Calculated properties

MnRh<sub>3</sub> (Pm-3m) / r²SCAN (remark: the crystal is unstable) / energy to give off solid Mn: 0.77 eV per Mn atom
Heusler Rh2MnSn (Fm-3m) / r²SCAN / energy to give off solid Mn: 1.27 eV per Mn atom
LaMnRhSi<sub>2</sub> (I-4m2) / r²SCAN / energy to give off solid Mn: 0.43 eV per Mn atom